Relaxed structures from a DFT study of the aqueous equilibrium [TaO(OH)4(H2O)]⁻ + C2H6O2 ⇌ [Ta(C2H4O2)(OH)4]⁻ + 2 H2O; ligand, in any protonation state: ethylene glycol

They can include metastable forms and fragments. Learned potentials proposed many of the starting structures.

A dissolved species (2 C, 8 H, 6 O and 1 Ta atoms, charge -1, singlet), relaxed in B3LYP-D4 in a continuum of water:
17
pbc="F F F"
Ta 0.724 0.601 -0.188
O -0.2 -0.881 -1.174
C -1.5 -1.273 -0.776
C -1.598 -0.987 0.726
O -0.879 0.209 0.954
H -2.253 -0.681 -1.33
H -1.675 -2.341 -0.998
H -1.141 -1.814 1.304
H -2.647 -0.883 1.054
O -0.036 1.959 -1.435
O 2.295 0.377 -1.389
O 1.862 -0.469 1.093
O 1.079 2.228 0.947
H 0.1 2.906 -1.298
H 2.916 -0.353 -1.255
H 1.468 -0.655 1.957
H 1.485 2.057 1.809

A dissolved species (2 C, 10 H, 7 O and 1 Ta atoms, charge -1, singlet), relaxed in B3LYP-D4 in a continuum of water:
20
pbc="F F F"
Ta 0.338 1.554 0.054
O 0.128 -2.025 0.757
C -1.276 -1.847 0.949
C -1.867 -0.781 0.034
O -1.304 0.488 0.256
H -1.477 -1.585 2.003
H -1.77 -2.809 0.737
H -1.724 -1.081 -1.021
H -2.956 -0.738 0.219
O -0.096 2.242 -1.777
O 1.129 0.326 1.508
O -0.127 3.022 0.962
O 2.31 1.892 -0.297
O 0.885 -0.441 -1.388
H 0.11 1.665 -2.527
H 2.084 0.398 1.644
H 0.584 -1.232 1.152
H 2.492 2.641 -0.882
H 1.838 -0.468 -1.565
H 0.701 -1.222 -0.817

A dissolved species (2 C, 8 H, 6 O and 1 Ta atoms, charge -1, singlet), relaxed in B3LYP-D4 in a continuum of water:
17
pbc="F F F"
Ta -0.248 1.441 0.289
O 0.497 -0.641 -0.852
C -0.188 -1.771 -0.279
C -0.328 -1.452 1.2
O -0.847 -0.151 1.36
H 0.392 -2.695 -0.437
H -1.177 -1.875 -0.753
H -0.989 -2.198 1.675
H 0.664 -1.524 1.688
O 0.706 2.322 -1.276
O -1.787 1.269 -0.991
O -0.888 2.77 1.299
O 1.583 1.268 1.114
H 1.646 2.493 -1.131
H 2.244 0.725 0.664
H -1.706 0.677 -1.752
H 0.427 -0.658 -1.819

A dissolved species (2 C, 6 H, 5 O and 1 Ta atoms, charge -1, singlet), relaxed in B3LYP-D4 in a continuum of water:
14
pbc="F F F"
Ta 0.46 0.666 -1.063
O 0.506 -1.176 -0.25
C -0.099 -1.39 1.013
C 0.01 -0.07 1.777
O -0.192 0.965 0.832
H 0.401 -2.214 1.552
H -1.162 -1.667 0.879
H -0.736 -0.011 2.589
H 1.016 0.025 2.232
O 0.138 -0.198 -2.824
O 2.168 1.18 -1.144
O -0.535 2.329 -1.491
H -0.53 -0.892 -2.92
H -1.444 2.453 -1.182

A dissolved species (2 C, 8 H, 6 O and 1 Ta atoms, charge -1, singlet), relaxed in B3LYP-D4 in a continuum of water:
17
pbc="F F F"
Ta 0.463 0.633 0.391
O -0.83 0.323 -1.112
C -1.114 -1.004 -1.512
C -0.986 -1.871 -0.256
O 0.09 -1.336 0.49
H -0.383 -1.327 -2.278
H -2.123 -1.074 -1.954
H -1.916 -1.821 0.342
H -0.801 -2.93 -0.509
O -0.796 0.898 1.926
O 1.943 0.668 -0.958
O 0.281 2.606 0.095
O 1.915 0.398 1.753
H -0.914 1.762 2.344
H 2.85 0.896 -0.714
H -0.47 3.087 0.47
H 2.79 0.091 1.48

A dissolved species (2 C, 10 H, 7 O and 1 Ta atoms, charge -1, singlet), relaxed in B3LYP-D4 in a continuum of water:
20
pbc="F F F"
Ta 0.631 -0.947 0.735
O -0.514 2.449 -0.628
C -1.383 1.649 -1.418
C -0.758 0.331 -1.855
O -0.527 -0.535 -0.774
H -2.323 1.441 -0.872
H -1.641 2.23 -2.319
H 0.192 0.535 -2.386
H -1.441 -0.159 -2.572
O 0.034 0.854 1.472
O 1.047 -2.854 0.333
O 2.152 -0.345 -0.437
O -0.869 -1.805 1.805
O 1.974 -0.924 2.209
H 0.542 -3.561 0.759
H 2.338 -0.096 2.551
H 1.986 -0.168 -1.373
H -1.478 -1.181 2.225
H 0.339 1.138 2.345
H -0.301 1.948 0.2

A dissolved species (2 C, 8 H, 6 O and 1 Ta atoms, charge -1, singlet), relaxed in B3LYP-D4 in a continuum of water:
17
pbc="F F F"
Ta 0.919 -0.384 -0.917
O -2.324 0.925 0.043
C -2.089 0.239 1.27
C -0.65 0.342 1.76
O 0.254 -0.346 0.927
H -2.752 0.69 2.026
H -2.365 -0.828 1.173
H -0.602 -0.081 2.78
H -0.359 1.408 1.828
O -0.628 -0.32 -1.822
O 1.492 -2.267 -0.549
O 2.158 -0.353 -2.493
O 1.567 1.481 -0.515
H 2.032 1.927 -1.238
H 2.04 -2.702 -1.217
H 3.11 -0.218 -2.387
H -1.805 0.488 -0.668

A dissolved species (2 C, 6 H, 5 O and 1 Ta atoms, charge -1, singlet), relaxed in B3LYP-D4 in a continuum of water:
14
pbc="F F F"
Ta -0.514 -0.972 -0.367
O 0.261 -0.086 1.283
C 0.33 1.328 1.316
C 0.554 1.79 -0.126
O -0.223 0.936 -0.945
H -0.621 1.744 1.704
H 1.145 1.668 1.979
H 1.625 1.699 -0.393
H 0.259 2.845 -0.265
O -2.279 -1.136 -0.171
O -0.085 -1.455 -2.256
O 0.262 -2.631 0.41
H -0.42 -2.306 -2.579
H -0.293 -3.425 0.41

A dissolved species with 12 outer waters (2 C, 32 H, 18 O and 1 Ta atoms, charge -1, singlet), relaxed in B3LYP-D4 in a continuum of water:
53
pbc="F F F"
Ta 0.402 -0.477 -0.421
O -0.408 -1.931 -1.544
C -1.655 -2.507 -1.184
C -1.78 -2.356 0.33
O -1.237 -1.082 0.653
H -2.468 -1.962 -1.697
H -1.698 -3.565 -1.49
H -1.2 -3.143 0.845
H -2.829 -2.425 0.663
O -0.433 1.032 -1.349
O 1.92 -0.363 -1.715
O 1.576 -1.72 0.65
O 0.809 0.86 1.021
H -0.064 1.95 -1.382
H 2.619 -1.039 -1.677
H 1.767 -1.522 1.585
H 1.191 0.512 1.852
O -3.083 1.834 -1.222
H -2.165 1.508 -1.369
H -3.333 1.391 -0.376
O -2.048 2.046 3.113
H -1.398 2.587 2.603
H -2.442 2.644 3.765
O 1.93 -2.738 -5.11
H 1.727 -3.111 -4.215
H 1.82 -3.484 -5.717
O 3.083 2.131 -1.625
H 2.701 1.217 -1.648
H 3.663 2.137 -0.848
O 0.714 3.519 -1.299
H 0.529 3.633 -0.346
H 1.617 3.124 -1.347
O -3.411 0.533 1.181
H -3.065 1.135 1.874
H -2.635 -0.041 0.975
O -0.134 3.256 1.496
H 0.511 3.726 2.045
H 0.258 2.344 1.321
O 1.588 -0.615 3.285
H 2.045 -0.307 4.081
H 0.617 -0.623 3.498
O 1.378 -3.705 -2.603
H 0.707 -3.076 -2.239
H 2.179 -3.517 -2.067
O 3.428 -2.755 -0.959
H 2.84 -2.457 -0.213
H 4.242 -3.09 -0.556
O -2.4 4.245 0.051
H -1.613 3.959 0.555
H -2.67 3.436 -0.442
O -1.111 -0.621 3.38
H -1.419 0.309 3.421
H -1.164 -0.837 2.417

A dissolved species with 12 outer waters (2 C, 32 H, 18 O and 1 Ta atoms, charge -1, singlet), relaxed in B3LYP-D4 in a continuum of water:
53
pbc="F F F"
Ta -0.5 0.42 -0.119
O -1.217 -1.052 -1.292
C -2.582 -1.427 -1.196
C -3.007 -1.133 0.241
O -2.348 0.065 0.615
H -3.177 -0.828 -1.909
H -2.709 -2.493 -1.449
H -2.692 -1.953 0.913
H -4.1 -1.017 0.328
O -1.004 1.823 -1.439
O 1.255 0.158 -0.994
O 0.261 -0.728 1.368
O -0.309 1.978 1.116
H -1.015 2.77 -1.195
H 1.86 -0.612 -0.845
H -0.177 -0.693 2.25
H 0.058 1.896 2.021
O 0.763 -4.328 -1.884
H 0.577 -3.554 -2.464
H 0.798 -3.953 -0.981
O -0.812 -0.399 3.941
H -0.194 0.358 4.031
H -1.674 0.026 3.72
O 2.735 0.223 2.178
H 1.911 -0.203 1.836
H 2.988 0.845 1.46
O -3.149 0.817 3.049
H -3.067 1.778 3.132
H -2.873 0.613 2.114
O 0.976 1.711 3.627
H 1.331 2.441 4.157
H 1.755 1.255 3.216
O 1.512 0.297 -3.758
H 1.477 0.319 -2.773
H 0.686 0.762 -4.02
O 3.141 1.935 -0.043
H 2.728 2.79 0.151
H 2.426 1.402 -0.467
O -1.002 1.478 -4.119
H -1.041 2.357 -4.525
H -1.055 1.643 -3.141
O -0.911 4.316 -0.032
H -0.635 3.546 0.534
H -0.095 4.808 -0.205
O 3.003 -1.9 -0.606
H 2.404 -2.488 -0.087
H 3.644 -1.567 0.042
O 0.037 -2.122 -3.425
H -0.453 -1.719 -2.663
H 0.666 -1.413 -3.678
O 0.987 -3.212 0.721
H 1.164 -3.718 1.527
H 0.656 -2.317 1.019

A dissolved species with 12 outer waters (2 C, 34 H, 19 O and 1 Ta atoms, charge -1, singlet), relaxed in B3LYP-D4 in a continuum of water:
56
pbc="F F F"
Ta -0.8 -0.6 0.287
O -1.994 2.718 -0.882
C -3.091 1.984 -1.423
C -2.67 0.65 -2.022
O -2.101 -0.206 -1.063
H -3.851 1.818 -0.641
H -3.546 2.598 -2.217
H -1.939 0.817 -2.832
H -3.56 0.167 -2.462
O -1.337 1.149 1.219
O -0.043 -2.293 -0.444
O 0.605 0.359 -0.747
O -2.186 -1.688 1.275
O 0.514 -0.764 1.842
H -0.198 -3.15 0.015
H 0.651 0.029 2.396
H 0.579 0.412 -1.728
H -1.927 -2.291 1.987
H -0.692 1.553 1.828
H -1.682 2.234 -0.073
O 0.694 0.66 -3.499
H 1.657 0.449 -3.455
H 0.594 1.623 -3.328
O 0.987 1.92 2.663
H 1.382 2.34 3.441
H 1.686 1.906 1.967
O 2.599 -2.23 -1.227
H 2.964 -1.927 -0.368
H 1.627 -2.269 -1.04
O 0.17 -3.047 3.244
H 0.342 -2.184 2.781
H 0.983 -3.245 3.732
O 2.679 1.465 0.5
H 3.08 0.65 0.87
H 1.898 1.101 -0.011
O 3.272 -0.252 -3.091
H 3.038 -0.937 -2.418
H 3.694 0.477 -2.582
O 4.358 1.873 -1.626
H 4.127 2.715 -2.047
H 3.766 1.811 -0.834
O -3.891 1.443 2.221
H -4.321 0.622 1.898
H -2.967 1.363 1.883
O -0.003 3.25 -2.709
H 0.687 3.734 -2.231
H -0.693 3.05 -2.027
O 3.138 -1.183 1.324
H 3.579 -1.6 2.079
H 2.174 -1.131 1.564
O -0.358 -4.611 1.062
H 0.375 -5.224 0.905
H -0.123 -4.136 1.899
O -4.792 -1.029 1.16
H -3.852 -1.35 1.209
H -5.283 -1.594 1.775

A dissolved species with 12 outer waters (2 C, 34 H, 19 O and 1 Ta atoms, charge -1, singlet), relaxed in B3LYP-D4 in a continuum of water:
56
pbc="F F F"
Ta -0.028 -0.626 0.213
O -2.037 2.463 -1.06
C -2.381 1.545 -2.1
C -1.223 0.641 -2.493
O -0.901 -0.272 -1.477
H -3.242 0.928 -1.787
H -2.687 2.142 -2.973
H -0.339 1.256 -2.741
H -1.512 0.084 -3.402
O -0.851 1.114 0.836
O 0.576 -2.471 -0.152
O 1.659 0.131 -0.586
O -1.71 -1.59 0.949
O 0.897 -0.585 1.975
H 0.164 -3.328 0.111
H 0.896 0.231 2.52
H 1.83 -0.004 -1.548
H -2.391 -0.977 1.263
H -0.556 1.511 1.677
H -1.634 1.969 -0.283
O 2.068 2.895 -0.698
H 1.275 3.38 -1.024
H 1.821 1.942 -0.682
O -2.774 -3.42 -0.735
H -2.452 -2.704 -0.125
H -3.668 -3.631 -0.429
O 3.892 0.245 0.954
H 3.807 -0.469 1.604
H 3.087 0.153 0.377
O 1.061 -2.873 -2.808
H 1.675 -3.619 -2.882
H 0.901 -2.765 -1.835
O 2.971 2.733 1.885
H 2.613 2.97 0.994
H 3.389 1.858 1.708
O -0.132 4.275 -1.691
H -0.863 3.64 -1.475
H -0.331 5.072 -1.178
O -1.22 -3.532 2.842
H -0.306 -3.328 3.146
H -1.433 -2.791 2.221
O -0.699 -4.877 0.461
H -0.88 -4.578 1.383
H -1.487 -4.557 -0.033
O 2.12 -0.397 -3.266
H 3.068 -0.468 -3.449
H 1.8 -1.332 -3.194
O -4.028 4.2 -0.329
H -3.304 3.577 -0.587
H -3.704 5.073 -0.596
O 1.419 -2.791 3.407
H 1.282 -1.944 2.901
H 1.598 -2.514 4.318
O 0.686 1.946 3.096
H 1.54 2.308 2.733
H 0.676 2.161 4.04
